{"compound": "CeCrSbO6", "space_group": "P-31c", "method": "r²SCAN+U", "mean atoms-in-molecules (AIM) charge on Ce [e]": 2.53, "mean atoms-in-molecules (AIM) charge on Cr [e]": 1.90, "mean atoms-in-molecules (AIM) charge on Sb [e]": 3.06, "mean atoms-in-molecules (AIM) charge on O [e]": -1.25}
{"compound": "rhombohedral Bi3MnSe6", "space_group": "R3", "method": "r²SCAN+rVV10", "mean atoms-in-molecules (AIM) charge on Bi [e]": 1.17, "mean atoms-in-molecules (AIM) charge on Mn [e]": 1.20, "mean atoms-in-molecules (AIM) charge on Se [e]": -0.78}
{"compound": "orthorhombic CaAu6Zn6", "space_group": "Immm", "method": "DFT (r2SCAN)", "mean atoms-in-molecules (AIM) charge on Ca [e]": 1.45, "mean atoms-in-molecules (AIM) charge on Au [e]": -0.65, "mean atoms-in-molecules (AIM) charge on Zn [e]": 0.40}
{"compound": "cubic BaZn4Sn12", "space_group": "Im-3", "method": "DFT (r2SCAN)", "mean atoms-in-molecules (AIM) charge on Ba [e]": 1.28, "mean atoms-in-molecules (AIM) charge on Zn [e]": -0.17, "mean atoms-in-molecules (AIM) charge on Sn [e]": -0.05}
{"compound": "monoclinic ScInBr4", "space_group": "C2/m", "method": "r²SCAN+rVV10", "mean atoms-in-molecules (AIM) charge on Sc [e]": 1.91, "mean atoms-in-molecules (AIM) charge on In [e]": 0.75, "mean atoms-in-molecules (AIM) charge on Br [e]": -0.67}
{"compound": "tetragonal Mg2Pd5ZnSi2", "space_group": "P4/mbm", "method": "DFT (r2SCAN)", "mean atoms-in-molecules (AIM) charge on Mg [e]": 1.63, "mean atoms-in-molecules (AIM) charge on Pd [e]": -0.92, "mean atoms-in-molecules (AIM) charge on Zn [e]": 0.34, "mean atoms-in-molecules (AIM) charge on Si [e]": 0.51}
{"compound": "orthorhombic VNiPt4", "space_group": "Cmmm", "method": "DFT (r2SCAN)", "mean atoms-in-molecules (AIM) charge on V [e]": 1.45, "mean atoms-in-molecules (AIM) charge on Ni [e]": 0.26, "mean atoms-in-molecules (AIM) charge on Pt [e]": -0.43}
{"compound": "hexagonal Gd3Mg3TlIn2", "space_group": "P-62m", "method": "DFT (r2SCAN)", "mean atoms-in-molecules (AIM) charge on Gd [e]": 1.34, "mean atoms-in-molecules (AIM) charge on Mg [e]": 1.34, "mean atoms-in-molecules (AIM) charge on Tl [e]": -2.94, "mean atoms-in-molecules (AIM) charge on In [e]": -2.55}
{"compound": "CaYCu10", "space_group": "Pmmm", "method": "DFT (r2SCAN)", "mean atoms-in-molecules (AIM) charge on Ca [e]": 1.39, "mean atoms-in-molecules (AIM) charge on Y [e]": 1.74, "mean atoms-in-molecules (AIM) charge on Cu [e]": -0.31}
{"compound": "monoclinic CoOF3", "space_group": "C2/m", "method": "r²SCAN+U+rVV10", "mean atoms-in-molecules (AIM) charge on Co [e]": 1.94, "mean atoms-in-molecules (AIM) charge on O [e]": 0.01, "mean atoms-in-molecules (AIM) charge on F [e]": -0.65}
{"compound": "Ag3Br4", "space_group": "I41/amd", "method": "r²SCAN+rVV10", "mean atoms-in-molecules (AIM) charge on Ag [e]": 0.57, "mean atoms-in-molecules (AIM) charge on Br [e]": -0.43}
{"compound": "orthorhombic Rb2AuH", "space_group": "Cmcm", "method": "r²SCAN+rVV10", "mean atoms-in-molecules (AIM) charge on Rb [e]": 0.77, "mean atoms-in-molecules (AIM) charge on Au [e]": -0.75, "mean atoms-in-molecules (AIM) charge on H [e]": -0.78}
{"compound": "triclinic CsGaUO2(PO4)2", "space_group": "P-1", "method": "DFT (r2SCAN)", "mean atoms-in-molecules (AIM) charge on Cs [e]": 0.93, "mean atoms-in-molecules (AIM) charge on Ga [e]": 2.06, "mean atoms-in-molecules (AIM) charge on U [e]": 3.11, "mean atoms-in-molecules (AIM) charge on P [e]": 3.89, "mean atoms-in-molecules (AIM) charge on O [e]": -1.39}
{"compound": "orthorhombic Rb2K2Au2O", "space_group": "Immm", "method": "DFT (r2SCAN)", "mean atoms-in-molecules (AIM) charge on Rb [e]": 0.77, "mean atoms-in-molecules (AIM) charge on K [e]": 0.79, "mean atoms-in-molecules (AIM) charge on Au [e]": -0.82, "mean atoms-in-molecules (AIM) charge on O [e]": -1.46}
{"compound": "rhombohedral La2Ir5B2", "space_group": "R-3m", "method": "DFT (r2SCAN)", "mean atoms-in-molecules (AIM) charge on La [e]": 1.52, "mean atoms-in-molecules (AIM) charge on Ir [e]": -0.64, "mean atoms-in-molecules (AIM) charge on B [e]": 0.09}
{"compound": "tetragonal VMoO5", "space_group": "P4/n", "method": "r²SCAN+U+rVV10", "mean atoms-in-molecules (AIM) charge on V [e]": 2.19, "mean atoms-in-molecules (AIM) charge on Mo [e]": 2.82, "mean atoms-in-molecules (AIM) charge on O [e]": -1.00}